Calculated properties

H-terminated Si(001)-(2×1) except at the reaction site, reaction SiH3Cl(g) → SiH3* + Cl* (dissociative adsorption) at neighbouring atoms of two dimers in one row (bare Ge and bare Ge), 2.36 nm² slab cell by r²SCAN+rVV10 => transition-state interatomic distance of the Si–Ge bond made in the reaction 3.01 Å, transition-state interatomic distance of the Cl–Ge bond made in the reaction 2.75 Å, R(Si-Cl) in the transition-state geometry, bond broken 2.18 Å, lower bound on the size of the imaginary frequency along the reaction coordinate at the TS 103 1/cm
amorphous Si2N2O slab bearing NH2 (1.7 nm⁻²), OH (3.4 nm⁻²) and NH (3.4 nm⁻²), BCl3 adsorbed, 1.18 nm² supercell, gas pressure 10 Pa by transition-state theory on ωB97M-V//r²SCAN+rVV10 (remark: not checked against measurements; includes a surface proton's move; one patch of a glass that a learned potential made; the slab has a lower form) => log10 of the equilibrium fractional coverage by the intact molecule at 250 °C, ignoring reactions -0.1
clean silicon (001) 2×1 surface under an equibiaxial in-plane strain of −1.5%, reaction AsH3(g) → AsH2* + H* (dissociative adsorption) at the two atoms of one dimer (bare Si and bare Si), 2.29 nm² slab cell by transition-state theory on r²SCAN+rVV10 (remark: this method missed its lab check on barriers) => log10 of the surface reaction rate constant in s⁻¹, starting from the adsorbed state, at 1000 °C 10.5
gaseous Sc(C5HMe4)2(allyl) (C5HMe4 has SMILES Cc1c(C)c(C)[cH-]c1C), from the crystal with space group P21/c, 4 formula units per primitive cell by rev-vdW-DF2 => total dipole moment μ_tot 0.95 D, mean Sc–C bond distance 2.498 Å
nucleophilic cleavage by F⁻ of the Si–N bond in the SiH(OH)2-NHSiH3 cluster model of Si3N4 in aqueous media, with 3 extra explicit water molecules and 1 M etchant, via an associative route by ωB97M-V/SMD//B3LYP-D4 (remark: this method missed its lab check) => G_rel of the reactant complex (RC) at 25 °C, with the infinitely separated reactants set to zero 21.0 kJ/mol, ΔG of TS1 for Si-F bond formation at 25 °C with respect to the separate reactants 32.8 kJ/mol, relative Gibbs energy of intermediate 1 (adduct, 25 °C, separated reactants = 0) 29.0 kJ/mol, relative free energy of the second transition structure (H transfer) at 25 °C, with the sum of the isolated reactants set to zero 64.1 kJ/mol, free energy of intermediate 2 (an adduct) with respect to the isolated reactants at 25 °C 52.7 kJ/mol, Gibbs free energy change from the separated reactants to the product complex at 25 °C 1.7 kJ/mol
free-standing (110) slab of monoclinic (P21/c) ZrO2 with 16 cation layers, before adsorption by r²SCAN+rVV10 (remark: not checked against measurements) => bond length averaged over cation layer 1 as counted from each of the two surfaces 2.079 Å, bond length averaged over cation layer 2 as counted from each of the two surfaces 2.137 Å, bond length averaged over cation layer 3 as counted from each of the two surfaces 2.135 Å, bond length averaged over cation layer 4 as counted from each of the two surfaces 2.141 Å, bond length averaged over cation layer 5 as counted from each of the two surfaces 2.142 Å, bond length averaged over cation layer 6 as counted from each of the two surfaces 2.143 Å
MoO2Cl2 + BH3 → MoH(O)(BH2O)Cl2 addition transition state in the gas phase, singlet pathway, elementary step 2 of 2 by ωB97X-D3(BJ) => imag. freq. (abs. value) 183 1/cm, Hirshfeld fragment charge (first reactant) -0.06 e
OH⁻-mediated V–O bond scission in the V2O5 model cluster VO(OH)2-OVO(OH)2 in water, microsolvated by 3 additional H2O, c(etchant) = 1 mol/L, bond hydrolysis by r²SCAN-D4/SMD//B3LYP-D4 (remark: this method missed its lab check; the change with temperature is unreliable; the metal has fewer neighbors than in many solids, so may react far more easily than its film; the metal may hold too few waters; ωB97M-V's barriers on metals are below measured ones; forms with a further bridge, which can be much lower, were left out) => log10 of the reaction rate per bond in 1/s from the Eyring equation at 80 °C with 1 M etchant 6.3
Al/Rh-terminated RhAl(110): AlH2(N(CH3)2)* -> AlH2* + N(CH3)2* by harmonic transition-state theory on r²SCAN+rVV10//rev-vdW-DF2 (remark: the same calculation in rev-vdW-DF2 missed its lab check on barriers) => log10 of the rate constant of the forward reaction in s⁻¹ at 200 °C 1.2, log10 of the rate constant of the forward reaction in s⁻¹ at 300 °C 2.9, log10 of the rate constant of the forward reaction in s⁻¹ at 400 °C 4.1, log10 of the site-normalized backward rate constant in s⁻¹ at unit coverages, 300 °C 10.7, log10 of the reactive sticking coefficient at 300 °C 0.0
clean Si0.75Ge0.25(001)-2×1, band of the Si-H stretch of SiH bonded to Ge and two Si (one mode per cell) at the reacting site after the step Si2H6(g) → Si2H5* + H* (at the two atoms of one dimer (bare Si and bare Si)), lateral cell size 2.4 nm² by r²SCAN+rVV10 (remark: not checked against measurements; this method's intensities are noisy on Si and Ge, and weak ones by twofold or more; the product may have lower forms) => IIR per cell (E ⊥ surface) 12 km/mol
clean α-Al2O3(0001), surface Al atom (bonded to 6 O; 0.7 Å below the adsorbate-free surface's top heavy atom) beside reacted SiH3Cl (split into SiH3 (on O) and Cl (on Al)), surface concentration Γ = 0.73 nm⁻² by r²SCAN ΔSCF on r²SCAN+rVV10 geometries (remark: its lab check passed, but had no case like this; its calibration, in a metal, may not carry over; other products may be lower) => Al 2p3/2 XPS binding energy referred to the vacuum level of the surface before adsorption and calibrated to a single measured peak 78.75 eV
gaseous RuHCl2⁺, triplet, cation of: dichlorohydridoruthenium by r²SCAN-D4//ωB97X-D3(BJ) => ΔE_elec (quintet − triplet) 0.18 eV
Ni(PF3)4 adsorbed on Ni/Si-terminated NiSi(111) by rev-vdW-DF2 => intra-adsorbate Ni–P bond length 2.10 Å, intra-adsorbate F–P bond length 1.58 Å
SiCl4 adsorbate on clean α-quartz SiO2(0001), siloxane-terminated, molecularly adsorbed at 0.70 per nm² by RPA@PBEsol//r²SCAN+rVV10 (remark: not checked against measurements) => adsorption energy, negative when adsorption is favourable -0.25 eV
free pair of neutral iron and osmium atoms, lowest-lying state found, central collision (b = 0), energy in the centre-of-mass frame by scalar-relativistic ωB97M-V (remark: not checked against measurements; lacks spin-orbit coupling, which matters here) => closest-approach distance at 1 eV 1.812 Å, closest-approach distance at 3 eV 1.675 Å, closest-approach distance at 10 eV 1.465 Å, closest-approach distance at 30 eV 1.274 Å, closest-approach distance at 100 eV 1.054 Å
NH2/NH-terminated amorphous Si3N4 (4.3 NH2/nm², 4.3 NH/nm²), reaction [C2H3O2]* + RuCp2 → C5H5* + [C2H3O2]Ru(C5H5) (RuCp2 = bis(cyclopentadienyl)ruthenium) at a full inhibitor layer of acetic acid (bound by AcOH + NH2* → C2H3O2* + NH3; 4.3 per nm²), less one molecule per cell,, lateral cell area: 1.16 nm² by rev-vdW-DF2//r²SCAN+rVV10 (remark: not checked against measurements; from a constrained structure, not a true saddle; its edge-sharing tetrahedra may be unusually reactive; one patch of a glass that a learned potential made; the slab has a lower form) => saddle-point energy relative to the isolated reactants 4.04 eV, Ea from the adsorbed state 4.72 eV
the aqueous cleavage of the Si-N bond of Si(NH2)2-NH in the ring Si(NH2)2NH(SiH2NH)2 (a cluster model of silicon nitride) by OH⁻, 3 further explicit waters, etchant at 1 mol/L, associative path by ωB97M-V/SMD//B3LYP-D4 (remark: this method missed its lab check; ωB97M-V's Si-N barriers are far below those from measured etch rates) => overall free-energy barrier ΔG‡ (25 °C, largest climb from the reactants or any earlier minimum) 69.3 kJ/mol, log10 of the reaction rate per bond in 1/s from the Eyring equation at 25 °C with 1 M etchant 0.7, decimal logarithm of the second-order Eyring rate coefficient per bond in dm³ mol⁻¹ s⁻¹ at 25 °C and infinite dilution 0.7
TiB (space group Pnma), r2SCAN structure, axes b < c < a by r2SCAN => Fermi velocity averaged over the Fermi surface 4.30 ×10⁵ m/s
free-standing (100) slab of monoclinic (P21/c) HfO2 with 5 cation layers, before adsorption by HSE06 on r²SCAN+rVV10 geometries (remark: not checked against measurements; the k-mesh can miss a band edge) => higher of the two faces' vacuum levels minus the valence band edge energy 8.27 eV, surface ionization potential on the side where the vacuum level lies lower 7.99 eV, EEA on the high-vacuum-level side of the film 2.96 eV, χ (surface with lower E_vac) 2.69 eV, theoretical band gap Eg (counting any surface states) 5.3 eV
acetylacetone (enol) adsorbed on hydroxylated anatase TiO2(001), with 4.7 terminal OH per nm², molecularly adsorbed at 0.78 per nm² by RPA@PBEsol//r²SCAN+rVV10 (remark: not checked against measurements; the real surface's reconstruction is left out) => adsorption energy, negative when adsorption is favourable -0.87 eV
elementary step CH3NH2* → CH3NH* + H* at the Al/Ni-terminated (110) surface of NiAl by r²SCAN+rVV10//rev-vdW-DF2 (remark: the same calculation in rev-vdW-DF2 missed its lab check) => Ea from the adsorbed reactant 1.17 eV, TS energy vs. gas-phase reactant -0.02 eV
bare Mo(110), reaction MoO2(acac)2 → C10H13MoO6* + H* (by C-H scission; MoO2(acac)2 = bis(acetylacetonato)dioxomolybdenum) at a full inhibitor layer of (dimethylamino)trimethylsilane (bound by SiMe3(NMe2) → SiC5H14N* + ½ H2; 2.0 per nm²), 1.54 nm² cell by rev-vdW-DF2//r²SCAN+rVV10 (remark: not checked against measurements; a higher saddle may lie on the way; an unconfirmed saddle; the inhibitors move aside, over an unknown barrier) => saddle-point energy relative to the isolated reactants -2.58 eV, Ea from the adsorbed state 0.29 eV, transition-state energy difference between the inhibited and uninhibited surfaces (inhibited − uninhibited, each at its best site) 3.25 eV
hydroxylated wurtzite ZnO(0001) (5.6 bridging OH nm⁻²), reaction OH* + aniline → NHPh* + H2O (surface group's replacement), 1.08 nm² slab cell by HSE06-D3(BJ)//r²SCAN+rVV10 (remark: not checked against measurements; the polar slab has an unscreened field; the product isn't quite the equation's) => reaction energy from separated reactants to separated products -0.02 eV, reaction energy to the adsorbed product state, referenced to the separated reactants, before desorption -1.42 eV, energy of desorption of the gaseous product 1.40 eV
additional C atom in a-Ru50Ta50, in one cell, at the most stable site, with nearby atoms Ru 2.17, Ta 2.17, Ru 2.18, Ta 2.20, Ta 2.28, Ta 2.31, Ta 2.37 Å away, without zero-point energy by RPBE on rescaled r²SCAN geometries (remark: not checked against measurements; a learned potential made the glass) => solution energy at the most stable site (per atom, from diamond) -0.94 eV